Calculations on the Langmuir–Hinshelwood step Ti(CH3)Cl2(ad) + Al(CH3CH(CH2)CH3)3Cl(ad) → Ti(CH3CH(CH2)CH3)(CH3)Cl2(ad) + Al(CH3CH(CH2)CH3)2Cl(ad) on Al-terminated Al3Ti(110) with harmonic transition-state theory on RPBE//rev-vdW-DF2 yield a log10(k_f/s⁻¹) at 200 °C, per site at unit coverages of -4.2, a log10(k_f/s⁻¹) at 300 °C, per site at unit coverages of -1.5, a log10(k_f/s⁻¹) at 400 °C, per site at unit coverages of 0.4 and a log10 of the backward rate constant in site⁻¹ s⁻¹ at 300 °C and unit coverages of -1.4. With LAK on r²SCAN geometries, we obtain for an In atom (bonded to 4 O and 1 H; to 5 O without the defect; 2.34 Å from the defect) at an O vacancy holding one H (charge +1; as H on metal; the missing O was bonded to 1 In, 1 Ga and 1 Zn; nearest metals Ga at 1.7 Å, Zn at 2.1 Å, In at 2.3 Å, Zn at 2.8 Å and Zn at 3.0 Å) in am-InGaZnO4 (remark: such values missed their lab check, which had only other elements; a learned potential made the glass; the sign means little, as η is near 1) a ¹¹⁵In quadrupolar coupling constant C_Q of -358 MHz. Calculations on an In atom (neighbours O at 2.09, 2.13, 2.15, 2.21, 2.28 and 2.41 Å; nearest metal Ga at 3.15 Å; 5.06 Å from the defect) at an O vacancy (charge +1; the missing O was bonded to 2 Ga and 1 Zn; nearest metals Ga at 1.7 Å, Zn at 2.0 Å, Ga at 2.6 Å, Zn at 3.4 Å and Ga at 3.5 Å) in amorphous 1:2:1 indium-gallium-zinc oxide with r2SCAN meta-GGA (remark: not checked against measurements; a learned potential made the glass; this method's Ga and In couplings were 30 to 70% too small in two measured radicals; the isotropic part lacks core polarization; this form is never the stable one in HSE06) yield a ¹¹⁵In Fermi contact hyperfine coupling of 44.4 MHz, a principal ¹¹⁵In hyperfine coupling constant of least magnitude of 42.5 MHz, a principal ¹¹⁵In hyperfine coupling constant of intermediate magnitude of 42.8 MHz and a ¹¹⁵In hyperfine coupling tensor principal component (largest in magnitude) of 47.9 MHz. With r²SCAN+rVV10, we obtain for a free-standing (001) film of 6 cation layers cut from monoclinic (P21/c) HfO2 (bare) (remark: not checked against measurements) an average surface M–O_2c bond length of 2.03 angstrom, a mean QTAIM charge of surface O with 2 nearest-neighbour cations of -1.28 e, an average surface M–O_3c bond length of 2.04 angstrom, a mean QTAIM charge of surface O with 3 nearest-neighbour cations of -1.27 e, an average surface M–O_4c bond length of 2.23 angstrom and a mean QTAIM charge of surface O with 4 nearest-neighbour cations of -1.36 e. With transition-state theory on rev-vdW-DF2//r²SCAN+rVV10, we obtain for PH3 adsorbed on clean germanium (100) surface with p(2×2) ordering of buckled dimers (1.28 nm² cell, gas at 10 Pa) (remark: this method missed its lab check on desorption) a base-10 logarithm of the equilibrium fractional coverage of the intact adsorbate at 250 °C, without reactions of -4.0. Calculations on an O atom (neighbours Ga at 1.85 Å (which has 5 O), Zn at 1.97 Å (4 O), Zn at 2.02 Å (4 O), In at 2.25 Å (4 O); 2.87 Å from the defect) at an O vacancy (charge 0; the missing O was bonded to 2 In and 1 Ga; nearest metals In at 1.5 Å, In at 1.6 Å, Ga at 2.9 Å, Ga at 3.1 Å and In at 3.4 Å) in amorphous 3:1:2 indium-gallium-zinc oxide (1 eV broadening, energy scale calibrated to ZnO's measured peak) with LAK with a full core hole on r²SCAN geometries (remark: such values missed their lab check; a learned potential made the glass; it may ionize in a larger cell; includes a lasting rearrangement of the glass) yield a photon energy at which the O K-edge absorption cross section first reaches 0.25 Mb of 531.86 eV, an intensity-weighted mean energy of the O K-edge absorption (528–548 eV) of 538.98 eV, an energy position of peak 1 of 3 in the O K-edge X-ray absorption near-edge structure of 535.0 eV, a photon energy of O K-edge absorption peak 2 of 3 of 540.2 eV and a photon energy at the 3rd of 3 O K-edge absorption maxima of 543.3 eV. Calculations on the reaction Ru(EtCp)(NC4H4) → Ru(EtCp)* + NC4H4* (Ru(EtCp)(NC4H4) = (ethylcyclopentadienyl)(pyrrolyl)ruthenium) at a full inhibitor layer of acetylacetone (enol) (bound by Hacac → C5H7O2* + ½ H2; 2.5 per nm²), less one molecule per cell, on clean Ru(0001) surface (1.57 nm² cell, gas at 10 Pa) with transition-state theory on rev-vdW-DF2//r²SCAN+rVV10 (remark: not checked against measurements; the inhibitors move aside, over an unknown barrier; with estimated vibrations) yield an activation energy for reaction out of the adsorbed state from the Arrhenius equation at 250 °C of 0.40 eV, a common logarithm of the forward reaction rate coefficient (per second, from the adsorbed state) at 250 °C of 9.2, a base-10 logarithm of the reverse rate coefficient in s⁻¹ at 250 °C of 7.8 and a log10 of the forward turnover frequency in s⁻¹ at 250 °C, neglecting the reverse reaction of 4.2. Calculations on the reaction O-H* + MoO2Br2 → O-MoO2Br* + HBr at a full inhibitor layer of bis(dimethylamino)dimethylsilane (bound by SiMe2(NMe2)2 + H* → SiC4H12N* + C2H7N; 2.1 per nm²) on amorphous SiO2 with 4.1 OH per nm² (1.45 nm² cell) with r²SCAN+rVV10 (remark: not checked against measurements; one patch of a glass that a learned potential made; the slab has a lower form) yield a reaction energy from the separated reactants to the adsorbed products of -0.16 eV and a ΔE, separated reactants → separated products of -0.08 eV. With RPBE, we obtain for a pseudomorphic Co film on Pt(100) (remark: the same calculation in r2SCAN+rVV10 missed its lab check on wetting) a formation energy per atom of monolayer 1 relative to the unstrained bulk metal (negative = wetting) of 0.19 eV, an energy cost per atom of growing monolayer 2 from strain-free bulk metal of 0.05 eV, an energy cost per atom of growing monolayer 3 from strain-free bulk metal of 0.11 eV, an areal energy cost of depositing the first monolayer from the bulk metal (negative if favorable) of 0.39 J m⁻², a binding energy per atom of the first monolayer relative to free atoms (positive = bound) of 4.16 eV and a burial energy per atom of the first monolayer, below the substrate's top layer of -0.61 eV. With HSE06 hybrid DFT, we obtain for an N vacancy with added 2 F near the interface of Si3N4 on Si(001) (0.1 Å into the Si from interface 1) (remark: one site in one model; one charge is only metastable; this method missed its lab check) a thermodynamic transition level ε(0/-1) relative to the Si valence band maximum of 1.28 eV. With DD-PBE0 on HSE06 geometries, we obtain for aluminum on the hafnium site neighboring an oxygen monovacancy in HfZrO4 (HZO) (Pc, #7) (polar orthorhombic phase, Hf and Zr in alternate (001) planes, charge 0, spin 1/2, on the O site with 2 Hf and 2 Zr at a mean 2.19 Å, about C1 symmetry, nucleus: Al with 6 O at 1.90 to 2.14 Å, part of the defect, 3.79 Å from the atom with the most spin) (remark: the isotropic part lacks core polarization) an a_iso(²⁷Al) of 0.13 MHz and a ²⁷Al dipolar hyperfine coupling b (A_∥ = a_iso + 2b) of 0.37 MHz. Calculations on the second intermediate in the aqueous cleavage of the Si-Si bond of Si(OH)3-SiH3 (a cluster model of silicon) by OH⁻ (6 further explicit waters, etchant at 1 mol/L, associative path; at this point: with the bond broken and a new group on the center) with ωB97M-V/SMD//B3LYP-D4 yield a net atomic charge of the silicon centre from intrinsic atomic orbitals of 1.93 e and an IAO partial charge of the leaving silicon atom of -0.28 e. Calculations on a free-standing (112) film of 6 cation layers cut from anatase (I41/amd) TiO2 (at -2% biaxial strain, bare) with LDA on r²SCAN+rVV10 geometries (remark: not checked against measurements; these methods wrongly put other TiO2 phases below rutile) yield an energy relative to the bulk rutile (P42/mnm) phase without strain of 305.8 meV per cation and an energy of the equally strained crystal that it was cut from relative to the bulk rutile (P42/mnm) phase without strain of -33.1 meV per cation. Calculations on the reaction cyclo[CCCCHCHCH]* → CCHCHCHCC* on Si-terminated tetragonal WSi2(112) with harmonic transition-state theory on optB88-vdW//rev-vdW-DF2 (remark: the same calculation in rev-vdW-DF2 missed its lab check on barriers; the barrier may be too low, as DFT didn't follow the whole path) yield a log10 k_f(200 °C) in s⁻¹ of -16.9, a log10 k_f(300 °C) in s⁻¹ of -11.5, a log10 k_f(400 °C) in s⁻¹ of -7.8 and a log10(k_−1/s⁻¹), reverse step, T = 300 °C of -4.0. With HSE06 hybrid DFT, we obtain for Au migration by the interstitial mechanism in 4H-SiC (P63mc) (path: the lowest for long-range travel within one plane, charge +1) (remark: a rival form or path lies close; not checked against measurements) a ΔP_min, lowest principal value of the transition-state elastic dipole tensor less the orientational average of the ground-state one (P > 0 for expansion) of -7.7 eV, an intermediate principal component of the activation elastic dipole, saddle point minus orientation-averaged ground state (positive if it expands the crystal) of 0.1 eV and a max. principal value of the migration dipole tensor, transition state minus orientational average of the ground state (> 0 for expansion) of 19.6 eV. With a collision-limit estimate on ωB97M(2)//PBE0-D3(BJ), we obtain for the gas-phase reaction AlCl2(OSiH3) → AlCl(OSiH3) + Cl (remark: not checked against measurements) a log10 k_∞ (s⁻¹), upper bound, 200 °C of -36.0, a log10 k_∞ (s⁻¹), upper bound, 300 °C of -26.7 and a log10 k_∞ (s⁻¹), upper bound, 400 °C of -20.1. Calculations on the gas-phase dissociative ionization e⁻ + CoCp(CO)(NH3) → Co(CO)(NH3) + Cp⁺ + 2 e⁻ with ωB97M-V//ωB97X-D3(BJ) (remark: not checked against measurements; the double hybrid and the other functionals disagree; a ground state's spin is unsure) yield a thermochemical threshold E_th(0 K) of 11.16 eV. Calculations on a 3-layer stack of BN in Ab Ca Ab stacking (sites lettered from the bottom, anions in capitals, in an applied vertical field D/ε0, positive upward, atoms held fixed, steps are vacuum above minus below, without the applied field's own drop) with DFT-LDA (remark: not checked against measurements) yield a potential step ΔV under a vertical field of -2 V/nm of -1249.7 mV, a potential step ΔV under a vertical field of -1 V/nm of -625.0 mV, a potential step ΔV under a vertical field of -0.4 V/nm of -250.0 mV, a potential step ΔV under a vertical field of 0 V/nm of 0.0 mV, a potential step ΔV under a vertical field of 0.4 V/nm of 250.0 mV and a potential step ΔV under a vertical field of 1 V/nm of 625.0 mV. With optB86b-vdW on r²SCAN geometries, we obtain for ruthenium diffusing by the vacancy mechanism in MoC (molybdenum monocarbide) (P-6m2, #187) (on Mo's site, paired with a vacancy of Mo) (remark: not checked against measurements) a solute–vacancy binding energy (positive = attractive) of 0.28 eV. Calculations on the gas-phase dissociative electron attachment e⁻ + GeCl(NMe2)2 → Ge(NMe2)2⁻ + Cl with PBE0-D3(BJ)//ωB97X-D3(BJ) (remark: not checked against measurements) yield a thermochemical threshold E_th(0 K) of 2.22 eV. Calculations on the elementary step SiH2Cl2* + * → SiHCl2* + H* on Cu(111) with rev-vdW-DF2 (remark: not checked against measurements) yield a surface reaction energy ΔE, each adsorbate in its own cell of -0.40 eV. With ωB97M-V//ωB97X-D3(BJ), we obtain for the gas-phase dissociation InH(NEtMe)⁻ → In(NEtMe)⁻ + H (remark: not checked against measurements) a ΔE of dissociation at 0 K of 2.66 eV. Calculations on a short-circuited Pt(001)/PbTiO3(001)/Pt(001) capacitor with a tetragonal P4mm film (9 cation planes thick, ending in TiO2, fcc Pt strained to fit the film, abrupt single-domain model, planes counted from the interface that the polarization points away from) with r²SCAN+rVV10 (remark: not checked against measurements) yield a local density of states at the Fermi energy in cation plane 7 of 0.023 per eV per cation, a local density of states at the Fermi energy in cation plane 8 of 0.042 per eV per cation and a local density of states at the Fermi energy in cation plane 9 of 0.20 per eV per cation. With DFT (PBEsol), we obtain for the tetragonal (P42/nmc) phase of HfO2 doped with Mn on 9.38% of cation sites, with 4.69% of the O sites vacant for charge compensation (stress-free, one quasi-random Hf29Mn3O61 cell) (remark: the same calculation in r2SCAN+rVV10 missed its lab check; the polar phase is strongly distorted; the tetragonal cell is distorted, and is tetragonal only on average) a relative energy with respect to the ferroelectric Pca2_1 phase of -11.2 meV per formula unit.